r2SCAN+rVV10 gives the etch step *Al + *OH + HCl(g) → *Al-Cl + H2O(g) (HCl turning OH into H2O) on hydroxylated α-Al₂O₃(0001) (5.1 nm⁻² terminal OH, 5.1 nm⁻² bridging OH) (1.37 nm² cell) a length of the new Al-Cl bond in the product of 2.11 Å.
rev-vdW-DF2 gives H adatom on Al/Ni-terminated NiAl(110) pre-dosed with PF₃ at 3.2 nm⁻² (0.94 nm² cell) (remark: this method missed its lab check on clean surfaces) a formation energy (against H2(g)) of -0.31 eV and a change in adsorption energy from the clean surface (positive if weaker) of -0.01 eV.
RPBE on r2SCAN geometries gives dissolved Ga in Re in P63/mmc (remark: the same calculation in r2SCAN missed its lab check on differences between solutes) an equilibrium activation energy of diffusion by vacancies, from its most stable site of 4.56 eV.
PBEsol ΔSCF on r2SCAN+rVV10 geometries gives a C atom (in a molecule with no bond to the surface; bonded to 3 H and N; one of 4 alike) of intact adsorbed SiMe2(NMe2)2 on amorphous Si₃N₄ with areal densities of 4.3 × 10¹⁴ NH₂/cm² and 4.3 × 10¹⁴ NH/cm² (coverage 0.86 per nm²) (remark: its lab check passed, but had no case like this; one small patch, and a learned potential made the glass; the surface is metastable, as it has a lower form) a core-level C 1s binding energy (from the vacuum level of the adsorbate-free surface, calibrated to one measured line) of 289.97 eV.
LDA on rescaled PBEsol geometries predicts that the (5 -1 1)-oriented surface of Pt in Fm-3m (unreconstructed, vicinal to (100)) (remark: not checked against measurements) has a surface energy of 2.37 J/m².
PBEsol ΔSCF on r2SCAN+rVV10 geometries predicts that a surface Zn atom (bonded to 2 O and 2 F, and to O of the adsorbate; 2.6 Å below the adsorbate-free surface's top heavy atom) beside reacted hexafluoroacetylacetone (enol) (split into C5HF6O2 (on Zn) and H (on O)) on wurtzite ZnO(10-10) face after fluorination to 11.9 F atoms per nm² (coverage 0.75 per nm²) (remark: its lab check passed, but had no case like this; the surface is metastable, as it has a lower form; other products may be lower) has a core-level Zn 2p3/2 binding-energy shift (relative to the substrate's own line) of 0.65 eV.
r2SCAN on HSE06 geometries gives a complex of a substitutional B impurity at the Ga site and a substitutional Li impurity at the Ga site in wurtzite GaN in P6₃mc (charge -1, spin 1/2, about C1 symmetry, nucleus: Ga with 4 N at 1.93 to 2.01 Å, 2.01 Å from the atom with the most spin) a quadrupole coupling eQVzz/h of ⁶⁹Ga of 18.1 MHz and a net spin on the atom (in its Voronoi cell) of -0.008 electrons.
G0W0@ωB97X-D3(BJ)//ωB97X-D3(BJ) predicts that gaseous SnCl3(OAc) (name: (acetato)trichlorotin) (remark: not checked against measurements) has a binding energy of occupied level 8 (counted from the highest, with levels of like energy grouped) of 13.8 eV, a binding energy of occupied level 9 (counted from the highest, with levels of like energy grouped) of 13.8 eV, a binding energy of occupied level 10 (counted from the highest, with levels of like energy grouped) of 15.1 eV, a binding energy of occupied level 11 (counted from the highest, with levels of like energy grouped) of 15.6 eV, a binding energy of occupied level 12 (counted from the highest, with levels of like energy grouped) of 16.6 eV and a binding energy of occupied level 13 (counted from the highest, with levels of like energy grouped) of 17.2 eV.
r2SCAN gives a Ga atom (bonded to 5 O; 3.85 Å from the defect) at an O vacancy holding one H (charge +1; as H on metal; the missing O was bonded to 2 Ga and 1 Zn; nearest metals Ga at 2.0 Å, Ga at 2.0 Å, Zn at 2.6 Å, Ga at 3.1 Å and Ga at 3.3 Å) in amorphous Ga-Zn-O with Ga:Zn = 5:1 (remark: such values missed their lab check; a learned potential made the glass) a quadrupole coupling C_Q of ⁷¹Ga of -7.9 MHz and a field-gradient asymmetry η of 0.20.
r2SCAN gives wurtzite ZnO containing 8.33 at.% calcium relative to total cations ((0001) film at 0% biaxial strain, one quasi-random Zn44Ca4O48 cell, lowest unconstrained path found for polarization reversal in 48 formula units) (remark: not checked against measurements) a switching barrier of 53.7 meV per formula unit.
HSE06 gives Pt on Si's site in 3C-SiC in F-43m (net spin 1 μB at charge +1 and 2 μB at charge 0) (remark: the spin is unsure; such values missed their lab check) an emission width at 0 K (electron capture at charge +1) of 0.36 eV and an emission width at 0 K (hole capture at charge 0) of 0.34 eV.
PBEsol ΔSCF on r2SCAN+rVV10 geometries predicts that a C atom (bonded to 3 H and N) of intact adsorbed HNEtMe on adsorbate-free Ru(0001) (coverage 0.99 per nm²) (remark: not checked against measurements) has a core-level C 1s binding-energy shift (relative to C bonded to 3 H and N in gaseous HNEtMe, after adding the adsorbate-free surface's work function) of -0.68 eV.
ωB97M-V/SMD//B3LYP-D4 gives the aqueous cleavage of the In-O bond of [In(OH)3-OSi(OH)3]⁻ (a cluster model of a silicate of In) by HF (3 further explicit waters, etchant at 1 mol/L, a path on which the metal first binds the new group) (remark: this method missed its lab check; the change with temperature is unreliable; the metal has fewer neighbors than in many solids, so may react far more easily than its film; the metal may hold too few waters; ωB97M-V's barriers on metals are below measured ones; forms with a further bridge, which can be much lower, were left out) a Gibbs energy barrier at 80 °C (largest rise from the reactants or any minimum reached first) of 31.7 kJ/mol and a log10 of the Eyring rate per bond in s⁻¹ (80 °C, 1 mol/L of etchant) of 8.2.
r2SCAN-D4/SMD//B3LYP-D4 with 12 explicit outer waters predicts that the aqueous equilibrium [Ge(H3SiO4)(OH)4]⁻ + H4SiO4 ⇌ [Ge(H3SiO4)2(OH)3(H2O)]⁻ (ligand, in any protonation state: silicate) (remark: not checked against measurements, and ωB97M-V/SMD's mean absolute error on binding constants is 2.5 log units) has a log10 of the equilibrium constant at 25 °C of 0.9.
HSE06 ΔSCF on r2SCAN geometries gives a Zn atom (with a share of the trapped electrons; neighbours O at 1.99, 1.99 and 2.10 Å; nearest metal In at 2.63 Å; 2.35 Å from the defect) at interstitial H (charge -1; as a hydroxyl; nearest metals Zn at 2.3 Å, Zn at 2.7 Å, Zn at 2.7 Å, Ga at 2.8 Å and In at 2.8 Å) in amorphous In-Ga-Zn oxide (In:Ga:Zn = 1:1:4) (remark: not checked against measurements; a learned potential made the glass; metals trap two of the electrons, and in HSE06 such forms are almost never as stable as charge +1; includes a lasting rearrangement of the glass; without the cell's charged background, about 0.2 eV higher per unit of positive charge) a core-level Zn 2p binding-energy shift (relative to its element's mean in the defect-free film) of 0.32 eV.
HISS + transition-state theory with a kT/h prefactor gives near-interface trivalent silicon (two Si back bonds, one O back bond), Al₂O₃ on Si(001) (0.6 Å into the Si from interface 2, the lower (001) face of Si against Al2O3, total charge 0, reaction: Si-H → H in one of that atom's back bonds) (remark: one path at one site in one model; the same calculation in HSE06 missed its lab check) a log10 of the zero-point-corrected forward rate per second (at 125 °C) of -15.5 and a log10 of the zero-point-corrected forward rate per second (at 400 °C) of -3.7.
optB88-vdW//rev-vdW-DF2 gives the reaction Al(CH3)2Cl* → Al(CH3)2* + Cl* on Al-terminated Al3Ta(110) precovered with 8.6 Cl per nm² (1.4 nm² cell) (remark: the same calculation in rev-vdW-DF2 missed its lab check on clean surfaces' barriers; the layer has a lower arrangement that the search missed; the surface itself rearranges; the layer rearranges into a higher form than its reference, and a lower one may exist; may include a further rebuilding of the surface; the clean surface was searched harder than the layer; the clean surface's value is doubtful) an energy of the transition state less that on the clean surface, both relative to the gas of 2.44 eV.
r2SCAN+rVV10 predicts that HBr adsorbed at the bare WC(0001) surface terminated by W atoms (coverage 1.14 per nm², intact) (remark: at best metastable, as a reacted form is lower in r2SCAN+rVV10) has a deformation energy of the surface of 0.03 eV, a deformation energy of the adsorbate of 0.01 eV, an interaction energy of the deformed adsorbate and surface of -0.54 eV, a nonlocal dispersion term of the adsorption energy of -0.22 eV, a zero-point energy change on adsorption of 0.03 eV and a highest harmonic wavenumber of the adsorbate of 2368 cm-1.
r2SCAN+rVV10 predicts that the reaction O-SiCl3* + OH → O-SiCl2(OH)* + Cl (ligand's substitution by a radical; following O-H* + SiCl4 → O-SiCl3* + HCl; the grafted Si is bonded to one O of the surface) on α-cristobalite SiO2(101) with 4.9 single silanols per nm² (1.63 nm² cell) has a Si-O distance at the transition state (a bond that the reaction forms) of 2.48 Å and a Si-Cl distance at the transition state (a bond that the reaction breaks) of 2.06 Å.
PBE0-D3(BJ)//ωB97X-D3(BJ) gives the gas-phase protolysis Nb(OH)3Cl2 + H2O → Nb(OH)4Cl + HCl (remark: the same calculation in ωB97M-V missed its lab check on activation energies; DFT didn't confirm the whole path) a transition-state enthalpy at 298 K (relative to the separated reactants, singlet path, step 1 of 2) of -7.0 kJ/mol.
HSE06 predicts that a complex of a substitutional Sc impurity at the Al site and a N vacancy defect in wurtzite AlN (charge -1, spin 1, about Cs symmetry, nucleus: Al with 4 N at 1.86 to 1.93 Å, 3.05 Å from the atom with the most spin) has a quadrupole coupling eQVzz/h of ²⁷Al of 3.69 MHz, a field-gradient asymmetry η of 0.78, a net spin on the atom (in its Voronoi cell) of 0.048 electrons, a net s spin on the atom (in its PAW sphere) of -0.001 electrons, a net p spin on the atom (in its PAW sphere) of 0.002 electrons and a net d spin on the atom (in its PAW sphere) of 0.006 electrons.
RPBE predicts that CuZn in Pm-3m (in shear on (110) along [1-11], other stresses relaxed) (remark: not checked against measurements; so low a stress is rough, and there may be a later peak) has an engineering shear strain at the peak stress of 4.4 %.
optB88-vdW//rev-vdW-DF2 predicts that the elementary step AlH(CH₃)₂* → Al(CH₃)₂* + H* on RuAl(100) (Al termination) with acac pre-adsorbed at 2.5 per nm² (1.61 nm² cell, acac: acetylacetonate) (remark: the same calculation in rev-vdW-DF2 missed its lab check on clean surfaces' barriers; the barrier may be too high, as the path starts above the reactants' lowest state; the layer rearranges into a higher form than its reference, and a lower one may exist) has an activation barrier from the adsorbed reactant of 1.60 eV, a reverse activation barrier from the separately adsorbed products of 1.59 eV and an energy of the transition state relative to the gas-phase reactant of 0.00 eV.
HSE06 gives interstitial H near the Si₃N₄/GaN(1-100) interface (0.8 Å into the amorphous Si3N4 from interface 2, bonded to 1 N at charge +1, bonded to 1 Ga + 1 Si at charge -1) (remark: one site in one model; this method missed its lab check) an isotropic N-14 hyperfine coupling of the atom with the most spin (charge state 0) of 24.8 MHz.